Calculated properties

A neutral F monovacancy in AgF₃ [Im3̄] (calculated in a cell of 32 atoms) was studied in r2SCAN, where its N(E) within ~0.4 eV of EF equals 0.280 states/eV per atom.